According to hybrid DFT (HSE06), the (110) surface of HfO2 (Pca21) (7.2 Å film) has a mean distance to the nearest neighbour of 2.016 Å, a distance between the film's outermost nuclei of 5.763 Å and a shortest distance between two atoms of 1.933 Å.